Computed values

Within DFT-HSE06, Be_Si-Al_Si in 4H-silicon carbide (4H polytype, charge 0, spin 1/2, on the hexagonal site of Si and the quasi-cubic site of Si, about Cs symmetry, nucleus: Si with 4 C at 1.87 to 1.90 Å, 1.87 Å from the atom with the most spin, mean of 2 alike, the lower in isotropic coupling's size of 2 such) (remark: the ground state is unsure; may be spin-contaminated; the isotropic part lacks core polarization) is found to have a weakest principal silicon-29 hyperfine coupling of 15.1 MHz, a middle principal silicon-29 HFC value by magnitude of 19.1 MHz and a ²⁹Si HF tensor principal value Aii (largest in magnitude) of 20.7 MHz. In_Si-Au_Si in diamond cubic silicon (Fd3̄m, No. 227) (charge -1, spin 1/2, about Cs symmetry, nucleus: Si with 3 Si at 2.32 to 2.35 Å and 1 Au at 2.35 Å, 4.13 Å from the atom with the most spin) was studied in DFT-HSE06 (remark: rough, as it's sensitive to the k-mesh; the isotropic part lacks core polarization), where its weakest principal silicon-29 hyperfine coupling equals 23.6 MHz, its middle principal silicon-29 HFC value by magnitude equals 24.3 MHz and its ²⁹Si HF tensor principal value Aii (largest in magnitude) equals 27.4 MHz. Hf_Si-Al_Si in beta-silicon nitride (charge 0, spin 1/2, about Cs symmetry, nucleus: Si with 4 N at 1.73 to 1.75 Å, 3.26 Å from the atom with the most spin, mean of 2 alike) was studied in DFT-HSE06 (remark: the isotropic part lacks core polarization), where its weakest principal silicon-29 hyperfine coupling equals 3.49 MHz, its middle principal silicon-29 HFC value by magnitude equals 4.88 MHz and its ²⁹Si HF tensor principal value Aii (largest in magnitude) equals 5.04 MHz.